We ran optB88-vdW on V_{Ta}[0] (next to 2 Ta and 6 W) in rhombohedral intermetallic Ta₃W₃Mo (space group R3m, #160) (28 atoms per supercell) and found that its average DOS within approximately ±0.4 eV of the Fermi level is 0.687 states/eV per atom.

When V_{Ba}[0] (site 1 of 2) in trigonal barium iron tantalum oxide Ba₃FeTa₂O₉ (space group P3̄m1, #164) (30 atoms per supercell) is calculated with BEEF-vdW, the average DOS within approximately ±0.4 eV of the Fermi level is 0.022 states/eV per atom, the spin polarisation near the Fermi level is -7.41 %, the total magnetization of the cell is 9.997 Bohr magnetons and the highest spin moment of any atom is 3.970 Bohr magnetons.

When Ag_{Ti} (site 1 of 8) in monoclinic intermetallic Ti₂Ta (space group P2₁/m, #11) (site fraction 1/32) is calculated with PBEsol, the average DOS within approximately ±0.4 eV of the Fermi level is 1.536 states/eV per atom.

When SbN2Te2 (space group P-1) is calculated with r2SCAN+D3(BJ), the average DOS within approximately ±0.4 eV of the Fermi level is 0.359 states/eV per atom.

We ran r2SCAN+rVV10 on orthorhombic Zr₃Hf₃CN₅ (space group Pmm2, #25) and found that its average DOS within approximately ±0.4 eV of the Fermi level is 0.262 states/eV per atom.

We ran HSE06 on Ta_{Mo}[0] (next to 4 Mo and 4 Ta) in orthorhombic ordered Ta₀.₅Nb₀.₅Mo (space group Pmmm, #47) (32 atoms per supercell) and found that its average DOS within approximately ±0.4 eV of the Fermi level is 0.637 states/eV per atom.

We ran MVS on a neutral P interstitial in Y8P3Se4S (space group R-3m) (32-atom cell) and found that its average DOS within approximately ±0.4 eV of the Fermi level is 0.251 states/eV per atom.

We ran HSE06 on Ni_{Mn} in orthorhombic manganese cobalt boride Mn₂CoB₂ (space group Cmmm, #65) (12.5% Ni doping) and found that its average DOS within approximately ±0.4 eV of the Fermi level is 0.248 states/eV per atom, its spin polarisation near the Fermi level is 17.96 %, its total magnetization of the cell is 27.18 Bohr magnetons and its highest spin moment of any atom is 3.054 Bohr magnetons.